Simulation summary

Formula; System; Theory; Remark; EB(In 3d) − ⟨EB(In 3d, defect-free film)⟩ [eV]
amorphous In-Ga-Zn-O (In:Ga:Zn = 5:1:6); "In atom (neighbours O at 2.04, 2.09, 2.14, 2.16 and 2.29 Å; nearest metal In at 3.07 Å; 2.15 Å from the defect) at an O vacancy (charge +2; the missing O was bonded to 3 In; nearest metals In at 2.1 Å, In at 2.3 Å, In at 2.4 Å, In at 3.0 Å and In at 3.2 Å)"; HSE06 ΔSCF on r2SCAN geometries; "not checked against measurements; a learned potential made the glass; without the cell's charged background, about 0.2 eV higher per unit of positive charge"; 0.24